Crystal, Symmetry, Case, Theory, Remark, Result
β-trisilicon tetranitride, -, "Os replacing Si, net spin 2 μB at charge -4 and 1 μB at charge -5, in a metastable form at charge -5", DD-r2SCAN, one charge is never the lowest (negative U); the spin is unsure; an unsure charge correction; such values missed their lab check, "relaxation energy (charge -4, from the geometry of charge -5) 0.87 eV; Huang Rhys factor (charge -4, from the geometry of charge -5) 29; effective phonon energy (charge -4, along the -4/-5 configuration coordinate) 24 meV; relaxation energy (charge -5, from the geometry of charge -4) 1.16 eV; Huang Rhys factor (charge -5, from the geometry of charge -4) 32; effective phonon energy (charge -5, along the -4/-5 configuration coordinate) 31 meV"
gallium mononitride, -, "Ga-on-N antisite, net spin 0 μB at charge +4 and 1 μB at charge +3", HISS, one charge is never the lowest (negative U); an unsure charge correction; such values missed their lab check, "relaxation energy (charge +4, from the geometry of charge +3) 0.73 eV; Huang Rhys factor (charge +4, from the geometry of charge +3) 23; effective phonon energy (charge +4, along the +4/+3 configuration coordinate) 28 meV; relaxation energy (charge +3, from the geometry of charge +4) 0.78 eV; Huang Rhys factor (charge +3, from the geometry of charge +4) 22; effective phonon energy (charge +3, along the +4/+3 configuration coordinate) 31 meV"
baddeleyite-type hafnium(IV) oxide, -, "interstitial N atom, net spin 0 μB at charge +1 and 1 μB at charge 0, in a metastable form at charge 0", r2SCAN meta-GGA, from an extrapolated curve; such values missed their lab check, "relaxation energy (charge 0, from the geometry of charge +1) 3.52 eV"
indium gallium zinc oxide, P2/m, "W replacing In, with its cations ordered, on the In site with 6 O neighbours at a mean 2.19 Å, net spin 0 μB at charge +3 and 1 μB at charge +2", HISS, such values missed their lab check, "relaxation energy (charge +3, from the geometry of charge +2) 1.21 eV; Huang Rhys factor (charge +3, from the geometry of charge +2) 56; effective phonon energy (charge +3, along the +3/+2 configuration coordinate) 18 meV; relaxation energy (charge +2, from the geometry of charge +3) 1.31 eV; Huang Rhys factor (charge +2, from the geometry of charge +3) 66; effective phonon energy (charge +2, along the +3/+2 configuration coordinate) 17 meV"